DFT results

Task: estimate the r2SCAN+rVV10 result for Ac1 Pu1 Se2 [R-3m, #166].
Answer: μ_0M_s 0.59 T and Fermi-level spin polarization 52 %

Task: estimate the r2SCAN result for Co5 Pt6 W1 [Cmmm, #65].
Answer: μ_0M_s 0.21 T and Fermi-level spin polarization -31 %

Q: What does r2SCAN give for F7 Fr2 Th1 [C2/c, #15]?
A: The μ_0M_s is 0.058 T.

Q: What does r2SCAN give for CrMnRuSn [F-43m]?
A: The μ_0M_s is 0.20 T and the Fermi-level spin polarization is 84 %.

Task: estimate the r2SCAN+U+rVV10 result for Br6 Cu2 Mn1 [C2/c, #15].
Answer: μ_0M_s 0.15 T

Q: What does r2SCAN give for Y2Ni3PtSi4 [P-4m2]?
A: The μ_0M_s is 0.046 T and the Fermi-level spin polarization is -4 %.

Q: What does r2SCAN+U+rVV10 give for MnMo2Cl10 [P-1]?
A: The μ_0M_s is 0.036 T.

Q: What does r2SCAN give for Ga3 Mn1 Ti4 [Pmm2, #25]?
A: The μ_0M_s is 0.16 T and the Fermi-level spin polarization is -16 %.